Crystal & Space group & System & Functional & Remark & Result \\
\hline
adlayer of Cp on Si-terminated ZrSi2(021) (axes c < a < b) & - & 1.53 nm² cell & RPBE//rev-vdW-DF2 & not checked against measurements & average formation energy per adsorbate at a coverage of 0.7 nm⁻², relative to gas-phase CH$_{4}$ and H$_{2}$ 6.55 eV; average formation energy per adsorbate at a coverage of 1.3 nm⁻², relative to gas-phase CH$_{4}$ and H$_{2}$ 6.58 eV; average formation energy per adsorbate at a coverage of 2.0 nm⁻², relative to gas-phase CH$_{4}$ and H$_{2}$ 6.71 eV; average formation energy per adsorbate at a coverage of 2.6 nm⁻², relative to gas-phase CH$_{4}$ and H$_{2}$ 6.84 eV; average formation energy per adsorbate at a coverage of 3.3 nm⁻², relative to gas-phase CH$_{4}$ and H$_{2}$ 6.98 eV; average formation energy per adsorbate at a coverage of 3.9 nm⁻², relative to gas-phase CH$_{4}$ and H$_{2}$ 7.10 eV \\
V_O–2H complex in low-density a-InGaZnO$_{4}$ (5.53 g/cm³) & - & mean over sites & r2SCAN & a learned potential made the glass; not checked against measurements; the RPA puts such levels lower in energy & E$_{c}$ − ε(2+/0) -0.49 eV; thermodynamic transition level ε(+2/0) measured downwards from the CBM, after any downhill hop in each charge state -0.49 eV \\
reaction Cu(CF3C(O)CC(CF3)O)(cod)* → Cu(cod)* + CF3C(O)CC(CF3)O* on Al-terminated θ-CuAl2(001) & - & cod: 1,5-cyclooctadiene & harmonic transition-state theory on RPBE//rev-vdW-DF2 & the barrier may be far too high, as the path may not begin at the reactant's lowest pose & log10(k$_{1}$/s⁻¹), forward step, T = 200 °C 13.0; log10(k$_{1}$/s⁻¹), forward step, T = 300 °C 13.1; log10(k$_{1}$/s⁻¹), forward step, T = 400 °C 13.1; log10 of the reverse rate constant in s⁻¹ at 300 °C, per site at unit coverages 3.1 \\
Li interstitial in a-Nb$_{2}$O$_{5}$ & - & charge +1, Fermi level at mid-gap, mean over cells' lowest sites & PBEsol on r2SCAN geometries & not checked against measurements; a learned potential made the glass & incorporation energy with respect to bulk Li -3.44 eV; solution energy relative to a free Li atom -5.12 eV \\
cyclo[CH(CH$_{2}$CH$_{3}$)CH$_{2}$CH$_{2}$CH$_{2}$CH$_{2}$CH$_{2}$]* + * → cyclo[C(CH$_{2}$CH$_{3}$)CH$_{2}$CH$_{2}$CH$_{2}$CH$_{2}$CH$_{2}$]* + H* over Mo(321) & - & - & harmonic transition-state theory on optB88-vdW//rev-vdW-DF2 & the same calculation in rev-vdW-DF2 missed its lab check on barriers & log10(k$_{1}$/s⁻¹), forward step, T = 200 °C 4.9; log10(k$_{1}$/s⁻¹), forward step, T = 300 °C 6.3; log10(k$_{1}$/s⁻¹), forward step, T = 400 °C 7.2; log10 of the reverse rate constant in s⁻¹ at 300 °C, per site at unit coverages 2.0; log10 of the reaction probability per incident gas molecule at 300 °C -2.0 \\
bare (111) face of platinum & - & reaction Hf(NMe2)4 → C8H23HfN4* + H* (by C-H scission; Hf(NMe2)4 = tetrakis(dimethylamido)hafnium) at a full inhibitor layer of butanethiol (bound by BuSH → C4H9S* + ½ H2; 5.4 per nm²), less one molecule per cell,, 1.67 nm² cell, gas at 10 Pa & transition-state theory on rev-vdW-DF2//r2SCAN+rVV10 & not checked against measurements; a product has no bond to the surface, and might desorb; an unconfirmed saddle; with estimated vibrations & log10 of the reverse rate constant in s⁻¹ at 250 °C 6.3 \\
gaseous ZnCl2(thf) & - & name: dichloro(tetrahydrofuran)zinc & ωB97M-V without VV10//ωB97X-D3(BJ) & not checked against measurements & orientationally averaged static electronic polarizability 15.1 Å³ \\
Cl_i in a-In-Zn-O (In:Zn = 1:1) & - & at a site where it rests at charge -1 as a chloride ion, with Cl bonded to Zn at 2.33 Å, Zn at 2.48 Å, Zn at 2.48 Å, In at 2.90 Å, Fermi level at the conduction band minimum, against ½Cl2 & HISS & a learned potential made the glass; not checked against measurements; one site in one model; includes a lasting rearrangement of the glass & formation energy in charge state -1 -0.82 eV \\
α-quartz SiO2 & P3221 & N on O's site, charge +1, spin 1, about C1 symmetry, nucleus: N with 2 Si at 1.80 to 1.81 Å, part of the defect and with the most spin & HSE06 & HSE06, which gave the structure, may spread the hole too far & ¹⁴N isotropic hyperfine coupling constant 27.0 MHz; ¹⁴N anisotropic hyperfine constant b (A∥ = a + 2b) -21.9 MHz; ¹⁴N NQCC -4.53 MHz; nuclear quadrupole coupling asymmetry η 0.03; local spin population from Voronoi analysis 1.762 electrons; N$_{s}$↑ − N$_{s}$↓ in the atom's PAW sphere 0.042 electrons \\
wurtzite GaN & P63mc & interstitial N, charge 0, spin 1/2, about Cs symmetry, nucleus: Ga with 4 N at 1.89 to 1.94 Å, 2.63 Å from the atom with the most spin, mean of 2 alike & DD-PBE0 on HSE06 geometries & - & ⁶⁹Ga quadrupole coupling constant 24.1 MHz; local spin population from Voronoi analysis 0.032 electrons \\
fluorinated α-Al$_{2}$O$_{3}$(0001) with 15.3×10¹⁴ F/cm² & - & reaction Al* + 3 F* + 3 H2O(g) → Al vacancy + Al(OH)3(g) + 3 HF(g) at a top Al atom (originally bonded to 3 O and 3 F), 1.37 nm² cell & HSE06-D3(BJ)//r2SCAN+rVV10 & r2SCAN+rVV10 missed its lab check on which materials etch & energy of the overall reaction per atom removed 5.98 eV \\
interstitial H near the interface of Al2O3 on As-terminated In0.5Ga0.5As(001) & - & 9.2 Å into the In0.5Ga0.5As from interface 1, the upper As-terminated (001) face of In0.5Ga0.5As against Al2O3, bonded to 1 As + 1 In at charge +1, bonded to 1 Ga at charge -1 & TASK & one site in one model; one charge is only metastable; the same calculation in HSE06 missed its lab check & energy of the +1/0 transition level relative to the valence-band edge of In$_{0.5}$Ga$_{0.5}$As 1.14 eV \\
hydroxylated m-HfO$_{2}$(-111) with terminal and bridging OH coverages of 2.3 and 2.3 nm⁻² & - & C atom (bonded to 3 H and Ga; C-Ga 1.99 Å; one of 2 alike) of intact adsorbed GaMe3, coverage 0.76 per nm² & r2SCAN on r2SCAN+rVV10 geometries & - & atoms-in-molecules (AIM) charge on C in the ground state -0.49 e; Bader charge of C with the core hole (hole charge included) -1.23 e; adsorbate Bader electron gain in the core-hole state (overstates charge transfer) 0.13 \\
O vacancy near the amorphous Al$_{2}$O$_{3}$/amorphous In$_{3}$GaZn$_{2}$O$_{8}$ interface & - & 4.2 Å into the amorphous In3GaZn2O8 from interface 2, at a site bonded to 3 In & TASK & one site in one model; a metastable level in HSE06; the glass itself may hold the carrier; the same calculation in HSE06 missed its lab check & Fermi level above the amorphous In$_{3}$GaZn$_{2}$O$_{8}$ VBM at which charge states +1 and 0 have equal formation energy 1.26 eV \\
amorphous In-Ga-Zn oxide (In:Ga:Zn = 2:1:3) & - & O atom (bonded to 3 In and 1 Ga at 1.91 to 2.34 Å), defect-free, quenched sample 1 & LAK on r2SCAN geometries & such values missed their lab check; a learned potential made the glass & C_Q (e²qQ/h) of ¹⁷O 2.35 MHz \\
an adlayer of N(CH3)2 on Sc/Si-terminated ScSi(010) (axes c < a < b) & - & 1.16 nm² cell & r2SCAN+rVV10//rev-vdW-DF2 & not checked against measurements; the program warned about an electronic state & average formation energy ΔE$_{form}$ per adsorbed species at 4.3 adsorbates/nm², with gaseous CH$_{4}$, NH$_{3}$ and H$_{2}$ as references 0.96 eV; average formation energy ΔE$_{form}$ per adsorbed species at 6.0 adsorbates/nm², with gaseous CH$_{4}$, NH$_{3}$ and H$_{2}$ as references 1.32 eV \\
Fd-3m Ge_(1−x)Ga_x with x = 0.463% (2.0×10²⁰ substitutional Ga atoms per cm³) & - & periodic array of neutral dopants, at the undoped r2SCAN lattice, no spin-orbit coupling, conduction band edge taken at L & LAK on r2SCAN geometries & not checked against measurements & valence band maximum relative to the Fermi level in the undoped crystal with the same hole density and a uniform neutralising background 0.150 eV \\
gas-phase dissociation AlHMe → AlMe + H & - & - & r2SCAN-D4//ωB97X-D3(BJ) & not checked against measurements & BDE at 0 K 2.20 eV \\
gaseous Si(iPr)Cl3 & - & name: trichloro(isopropyl)silane & ωB97M-V//ωB97X-D3(BJ) & - & EA_adiab 0.25 eV \\
the reaction Al(CH3)3* + RhCl3* → Al(CH3)3Cl* + RhCl2* on Rh(111) & - & - & harmonic transition-state theory on optB88-vdW//rev-vdW-DF2 & the same calculation in rev-vdW-DF2 missed its lab check on barriers; a pose with a barely broken bond is lower; close to its periodic image, so may depend on the cell's size; only an estimate, as no saddle converged; further bonds break past the saddle & log10 of the reverse rate constant in s⁻¹ at 300 °C, per site at unit coverages 13.1 \\
t-phase HfO$_{2}$ (P42/nmc) with 6.25% Y (cation-site basis) and 1.56% compensating O vacancies (O-site basis) & - & clamped to the polar phase's (111) plane at +1% biaxial strain, in its own lowest orientation, one quasi-random Hf30Y2O63 cell & r2SCAN+rVV10 & the tetragonal cell is distorted, and is tetragonal only on average & average Bader charge of Y 2.26 e; average Bader charge of Hf 2.73 e; average Bader charge of O -1.37 e \\
amorphous InGaZnO_x (In/Ga/Zn molar ratio 5/1/3) & - & O atom (bonded to 1 In, 1 Ga and 1 Zn; to 1 In, 1 Ga and 2 Zn without the defect; 2.99 Å from the defect) at interstitial H (charge -1; as a hydroxyl; nearest metals Zn at 2.4 Å, Zn at 2.5 Å, In at 2.5 Å, In at 2.9 Å and In at 3.3 Å) & r2SCAN & not checked against measurements; a learned potential made the glass; it may ionize in a larger cell; metals trap two of the electrons, and in HSE06 such forms are almost never as stable as charge +1; includes a lasting rearrangement of the glass; without the cell's charged background, about 0.2 eV higher per unit of positive charge; with the core hole its sign may differ & O 1s BE shift (initial state only) vs. mean O BE of the defect-free film 0.27 eV; change in the atom's initial-state O 1s binding energy on introducing the defect -0.38 eV \\
bare monoclinic ZrO2(-111) & - & surface O atom (bonded to 3 Zr, and to C of the adsorbate; 0.4 Å below the adsorbate-free surface's top heavy atom) beside intact adsorbed acetic acid, coverage 0.75 per nm² & r2SCAN+rVV10 & at best metastable, as a reacted form is lower & shortest O–Zr bond length 2.24 Å; largest bond length d(O–Zr) 2.46 Å; d(O–C_ads) 1.43 Å \\
WSi$_{2}$ (tungsten disilicide) & - & (2 1 -3) face, C11b structure, unreconstructed, vicinal to (110) & PBEsol & not checked against measurements & E$_{vac}$ − E$_{F}$ 4.35 eV \\
amorphous ternary oxide containing gallium and zinc in a mole ratio of 1 to 1 & - & O vacancy (charge +1; the missing O was bonded to 2 Ga and 1 Zn; nearest metals Ga at 1.6 Å, Zn at 2.6 Å, Ga at 2.7 Å, Ga at 3.1 Å and Zn at 3.2 Å) & r2SCAN & not checked against measurements; a learned potential made the glass; this form is never the stable one in HSE06 & root-mean-square width of the entire electron spin resonance spectrum arising from indium, gallium and hydrogen hyperfine interactions 166.9 mT; rms width of the whole ESR spectrum from In, Ga and H hyperfine coupling with the dominant nucleus omitted 4.4 mT; spin PR (fraction of the ~160-atom supercell) 0.024 \\
tetragonal (P42/nmc) ZrO2 with Yb on 18.8% of the cation sites and compensating vacancies on 4.69% of the O sites & - & stress-free, one quasi-random Zr26Yb6O61 cell & PBEsol & not checked against measurements; nearer to cubic than to tetragonal & shortest pseudocubic lattice parameter 5.115 Å; intermediate pseudocubic lattice parameter 5.115 Å; length of the longest pseudocubic cell edge 5.120 Å \\
isolated neutral Ni–Au diatomic system & - & lowest electronic state found, relative to the separate atoms & scalar-relativistic CCSD(T) & not checked against measurements & interatomic potential at 0.9 Å 268.6 eV; interatomic potential at 1 Å 166.2 eV; interatomic potential at 1.1 Å 104.7 eV; interatomic potential at 1.2 Å 66.23 eV; interatomic potential at 1.3 Å 41.88 eV; interatomic potential at 1.4 Å 26.13 eV \\
gaseous CrO2(OH)2 & - & name: dihydroxodioxochromium & binary-encounter-Bethe (BEB) theory on Hartree-Fock orbitals with an ωB97M-V threshold & not checked against measurements; its ionization threshold is unsure; Hartree-Fock's electronic state may differ from DFT's & Maxwellian electron-impact ionization rate coefficient at T$_{e}$ = 2 eV 4.3e-17 m³/s; Maxwellian electron-impact ionization rate coefficient at T$_{e}$ = 3 eV 5.6e-16 m³/s; Maxwellian electron-impact ionization rate coefficient at T$_{e}$ = 5 eV 5.5e-15 m³/s; Maxwellian electron-impact ionization rate coefficient at T$_{e}$ = 10 eV 3.9e-14 m³/s \\
MgCl$_{2}$(10-14) & - & reaction MgBr* + Cl* + HBr(g) → MgBr2* + HCl(g) at a top Mg atom (originally bonded to 5 Cl), 1.56 nm² cell & r2SCAN+rVV10 & not checked against measurements & ΔE$_{rxn}$ for the ligand-uptake step -0.01 eV \\
polar orthorhombic (Pca21) Hf0.5Zr0.5O2 with Gd on 6.25% of the cation sites and compensating vacancies on 1.56% of the O sites & - & (001) film at +1% biaxial strain, one quasi-random Hf15Zr15Gd2O63 cell, uniform polarization reversal with the polar and spacer layers swapping roles & r2SCAN & not checked against measurements & ΔE$_{sw}$ (switching barrier) 25.5 meV per formula unit; relative energy of the reversed state (initial state = 0, dopants not redistributed) 13.9 meV per formula unit; P$_{sp}$ (half the switching charge along c) 42.4 μC cm⁻² \\
NH$_{2}$ adlayer on the Ru(10-15) surface & - & 1.35 nm² cell & r2SCAN+rVV10//rev-vdW-DF2 & a forced packing, past saturation & average formation energy per adsorbate at a coverage of 16.2 nm⁻², relative to gas-phase NH$_{3}$ and H$_{2}$ 0.03 eV \\
clean Si$_{0.5}$Ge$_{0.5}$(001)-(2×1) strained to Si (−2.0%) & - & reaction AsH3(g) → AsH2* + H* (dissociative adsorption; AsH2 goes to the Ge atom and H to the Si atom) at the two atoms of one dimer (bare Si and bare Ge), 2.36 nm² cell & transition-state theory on HSE06-D3(BJ)//r2SCAN+rVV10 & r2SCAN+rVV10 missed its lab check on barriers; a higher saddle may lie on the way; one random arrangement of the alloy; the adsorbed state is at another site & log10 of the rate constant in s⁻¹ from the adsorbed state at 400 °C 4.3; log10 of the rate constant in s⁻¹ from the adsorbed state at 600 °C 6.3; log10 of the rate constant in s⁻¹ from the adsorbed state at 800 °C 7.6; log10 of the rate constant in s⁻¹ from the adsorbed state at 1000 °C 8.6 \\